DFT results

Formula	Symmetry	Theory	Density of states within about 0.4 eV of the Fermi energy [states/eV per atom]
Si3C2Ge	P3m1	rev-vdW-DF2	0.244